Formula, Space group, Functional, Elastic Debye temperature [K]
orthorhombic ordered Hf0.25Zr0.75N, #47, GGA-PBEsol, 627.3